Calculated properties

| Formula | Symmetry | Case | Method | Remark | Calculated band gap [eV] | experimental value |
|---|---|---|---|---|---|---|
| fluorite-type SrCl2 | - | -4.5% biaxial strain parallel to (001) | HSE06@PBE | - | 6.4 | unstrained SrCl2 (Fm-3m): band gap 7.5 eV |
| GaAl2In3Sb6 | P31m, #157 | - | DFT-PBEsol | doubtful: the gap is so narrow that the bands may be crossed or inverted | 0.1 | - |